Calculated properties

Crystal & Space group & Functional & Result \\
\hline
Fr2KInAs2 & Ibam, #72 & r²SCAN+rVV10 & average QTAIM atomic volume of Fr 46.4 Å³; average QTAIM atomic volume of K 21.1 Å³; average QTAIM atomic volume of In 22.5 Å³; average QTAIM atomic volume of As 42.1 Å³ \\
Mg3Ga2Al3 & P63/mmc, #194 & DFT (r2SCAN) & average QTAIM atomic volume of Mg 7.8 Å³; average QTAIM atomic volume of Ga 34.1 Å³; average QTAIM atomic volume of Al 20.9 Å³ \\
AuInSnSe3 & Cmcm, #63 & r²SCAN+rVV10 & average QTAIM atomic volume of Au 25.6 Å³; average QTAIM atomic volume of In 16.7 Å³; average QTAIM atomic volume of Sn 22.0 Å³; average QTAIM atomic volume of Se 28.7 Å³ \\
Tl4YAc3S8 & R-3m, #166 & r²SCAN+rVV10 & average QTAIM atomic volume of Tl 31.9 Å³; average QTAIM atomic volume of Y 15.3 Å³; average QTAIM atomic volume of Ac 24.7 Å³; average QTAIM atomic volume of S 32.1 Å³ \\
C7H3Br2N & C2/m, #12 & r²SCAN+rVV10 & average QTAIM atomic volume of C 10.3 Å³; average QTAIM atomic volume of H 6.5 Å³; average QTAIM atomic volume of N 24.5 Å³; average QTAIM atomic volume of Br 32.2 Å³ \\
Ti2TaPt5 & Ibam, #72 & DFT (r2SCAN) & average QTAIM atomic volume of Ti 9.2 Å³; average QTAIM atomic volume of Ta 12.2 Å³; average QTAIM atomic volume of Pt 19.0 Å³ \\
Y6Fe2Sb & Immm, #71 & DFT (r2SCAN) & average QTAIM atomic volume of Y 22.3 Å³; average QTAIM atomic volume of Fe 29.2 Å³; average QTAIM atomic volume of Sb 46.0 Å³ \\
Cu6MgO8 & Fm-3m & DFT (r2SCAN) & average QTAIM atomic volume of Cu 13.5 Å³; average QTAIM atomic volume of Mg 4.7 Å³; average QTAIM atomic volume of O 11.6 Å³ \\
La3Sb2P & Fddd, #70 & r²SCAN+rVV10 & average QTAIM atomic volume of La 23.8 Å³; average QTAIM atomic volume of Sb 43.5 Å³; average QTAIM atomic volume of P 35.4 Å³ \\
PtAgAu14 & Amm2, #38 & DFT (r2SCAN) & average QTAIM atomic volume of Pt 17.9 Å³; average QTAIM atomic volume of Ag 14.9 Å³; average QTAIM atomic volume of Au 17.5 Å³ \\
Rh2SnAs & P21/m & DFT (r2SCAN) & average QTAIM atomic volume of Rh 17.1 Å³; average QTAIM atomic volume of Sn 18.3 Å³; average QTAIM atomic volume of As 15.8 Å³ \\
Na3PaSn2Te6 & C2/m, #12 & r²SCAN+rVV10 & average QTAIM atomic volume of Na 10.3 Å³; average QTAIM atomic volume of Pa 22.4 Å³; average QTAIM atomic volume of Sn 25.3 Å³; average QTAIM atomic volume of Te 46.5 Å³ \\
KGdZnSe3 & Cmcm, #63 & r²SCAN+rVV10 & average QTAIM atomic volume of K 21.6 Å³; average QTAIM atomic volume of Gd 17.1 Å³; average QTAIM atomic volume of Zn 14.2 Å³; average QTAIM atomic volume of Se 36.6 Å³ \\
ZrNBr & R-3m & r²SCAN+rVV10 & average QTAIM atomic volume of Zr 11.4 Å³; average QTAIM atomic volume of N 13.5 Å³; average QTAIM atomic volume of Br 31.3 Å³ \\
CrZn4 & I4/m, #87 & DFT (r2SCAN) & average QTAIM atomic volume of Cr 13.0 Å³; average QTAIM atomic volume of Zn 14.7 Å³ \\
Zr7O8N4 & P1, #1 & DFT (r2SCAN) & average QTAIM atomic volume of Zr 10.5 Å³; average QTAIM atomic volume of O 12.8 Å³; average QTAIM atomic volume of N 14.3 Å³ \\
TiO(IO3)2 & Cmc21 & r²SCAN+rVV10 & average QTAIM atomic volume of Ti 6.9 Å³; average QTAIM atomic volume of I 15.2 Å³; average QTAIM atomic volume of O 15.1 Å³ \\
BiInIrO6 & P-31c, #163 & DFT (r2SCAN) & average QTAIM atomic volume of Bi 17.8 Å³; average QTAIM atomic volume of In 11.8 Å³; average QTAIM atomic volume of Ir 10.7 Å³; average QTAIM atomic volume of O 13.4 Å³ \\
TiTaMnCo & P4mm, #99 & DFT (r2SCAN) & average QTAIM atomic volume of Ti 9.9 Å³; average QTAIM atomic volume of Ta 14.6 Å³; average QTAIM atomic volume of Mn 14.9 Å³; average QTAIM atomic volume of Co 15.5 Å³ \\
RaMg2Sb2 & P-3m1, #164 & r²SCAN+rVV10 & average QTAIM atomic volume of Ra 33.9 Å³; average QTAIM atomic volume of Mg 8.1 Å³; average QTAIM atomic volume of Sb 58.5 Å³ \\
YNiIrSi2 & I-4m2, #119 & DFT (r2SCAN) & average QTAIM atomic volume of Y 14.3 Å³; average QTAIM atomic volume of Ni 13.2 Å³; average QTAIM atomic volume of Ir 23.2 Å³; average QTAIM atomic volume of Si 13.8 Å³ \\
NaMg4As3 & R-3m & DFT (r2SCAN) & average QTAIM atomic volume of Na 10.0 Å³; average QTAIM atomic volume of Mg 7.2 Å³; average QTAIM atomic volume of As 48.7 Å³ \\
ordered W0.75Mo0.25SeS & P-6m2, #187 & r²SCAN+rVV10 & average QTAIM atomic volume of W 13.3 Å³; average QTAIM atomic volume of Mo 13.4 Å³; average QTAIM atomic volume of Se 23.2 Å³; average QTAIM atomic volume of S 21.4 Å³ \\
CaIr2Sb2 & P4/nmm, #129 & DFT (r2SCAN) & average QTAIM atomic volume of Ca 14.2 Å³; average QTAIM atomic volume of Ir 24.9 Å³; average QTAIM atomic volume of Sb 21.2 Å³ \\